Calculated properties

Crystal	Symmetry	System	Functional	Remark	Result
Pb5CdS3Se3	Pmm2	neutral lead vacancy (site 4 of 5), 24-atom supercell, referenced to the pure elements	r2SCAN+rVV10	doubtful: it includes the strain energy of another functional's geometry	formation enthalpy 2.7 eV
ZrCu2Zn	Fm-3m	-	HSE06	-	density of electronic states g(E) within roughly 0.2 eV on either side of the Fermi level 0.240 states/eV per atom; average Fermi velocity 6.858 10⁵ m/s
CdZnSSe	Pmm2	boron substitutional on zinc (site 2 of 3), 1 out of 6	HSE06	-	calculated gap between the highest occupied and lowest unoccupied levels 0.000 eV
TiTaSi	I4/mmm	-	r2SCAN	-	cell volume per atom 17 Å³/atom
Y5GeTe4	I4/m	-	LDA	doubtful: it includes the strain energy of another functional's geometry	E_form -1.4 eV per atom
W4Os8Ga3Sn	I4/mmm	-	r2SCAN	-	density of electronic states g(E) within roughly 0.4 eV on either side of the Fermi level 0.676 states/eV per atom
In2Ga4As3Sb3(10-10)	P31m	thickness t = 6.4 Å	PBEsol	-	ionization potential 5.0 eV
V3PdCu	I4mm	neutral copper antisite on the palladium site, 25-atom supercell	PBEsol	-	density of electronic states g(E) within roughly 0.4 eV on either side of the Fermi level 0.888 states/eV per atom
Ag6Mo2O7F3Cl	P3m1	-	HSE06	-	calculated largest energy gap near the Fermi level 3.139 eV; calculated gap between the highest occupied and lowest unoccupied levels 3.139 eV
Si2Sb2TeS5	P1	-	HSEsol	-	absorption edge at α = 10 μm⁻¹ 2.050 eV; 589 nm reflectivity 39.42 %; refractive index at 589 nm 4.309; k (589 nm) 0.519; refractive index at 193 nm 1.802; k (193 nm) 1.792
Mn7FePd6Ni2	C2	-	HSE06	not the ground state	calculated E_gap 0.0 eV
LiC2HO2	P-1	(110) surface, 8.9 Å film	PBEsol	-	ionization potential 6.5 eV